V5W2 in R-3m; r2SCAN; density: 10.56 g/cm³; mean distance to the nearest neighbour: 2.555 Å; lattice constant a: 4.320 Å; lattice constant c: 18.16 Å; mean distance from the V site to its first shell of neighbours: 2.754 Å
Cd3Dy in Fm-3m; PBEsol (remark: not the ground state); density: 9.365 g/cm³; mean distance to the nearest neighbour: 3.064 Å; lattice constant a: 7.077 Å; mean distance from the Cd site to its 8 nearest neighbours: 3.064 Å
Cr8Os in I4/mmm; r2SCAN; density: 9.634 g/cm³; mean distance to the nearest neighbour: 2.419 Å; lattice constant a: 8.561 Å; lattice constant c: 2.851 Å; mean distance from the Os site to its 14 nearest neighbours: 2.672 Å
CuBGeS4 in I-4; PBEsol; density: 3.728 g/cm³; mean distance to the nearest neighbour: 2.019 Å; lattice constant a: 5.192 Å; lattice constant c: 9.097 Å; mean distance from the Cu site to its 4 nearest neighbours: 2.256 Å [experimental value: CuBGeS4 (tetragonal): density = 3.07 g/cm³ (calculated from lattice parameters, X-ray)]
Sn2TiTe6 in C2/m; rev-vdW-DF2; density: 6.402 g/cm³; mean distance to the nearest neighbour: 2.870 Å; lattice constant a: 14.56 Å; lattice constant b: 3.995 Å; lattice constant c: 9.439 Å; β of the conventional cell: 96.81 °
CdHgZn2S4 in Fmm2; HSE06; density: 5.228 g/cm³; mean distance to the nearest neighbour: 2.412 Å
Ga4Se3S in Pm; HSE06+D3; density: 4.659 g/cm³; mean distance to the nearest neighbour: 2.411 Å
Lu2Ge2O5 in P-3m1; r2SCAN+rVV10; density: 7.614 g/cm³; mean distance to the nearest neighbour: 2.261 Å; lattice constant a: 3.393 Å; lattice constant c: 12.58 Å; mean distance from the Lu site to its 3 nearest neighbours: 2.104 Å